[HSE] monoclinic hafnium dioxide, N substitutional on O neighboring a Ca substitutional on Hf, charge +2, spin 1/2, on the O site with 3 Hf at a mean 2.08 Å, about C1 symmetry, nucleus: Hf with 7 O at 2.05 to 2.22 Å and 1 N at 2.60 Å, 2.6 Å from the atom with the most spin (remark: the isotropic part lacks core polarization): isotropic hyperfine coupling constant of ¹⁷⁷Hf = -3.29 MHz, dipolar ¹⁷⁷Hf hyperfine coupling constant T (A∥ = a_iso + 2T) = 1.97 MHz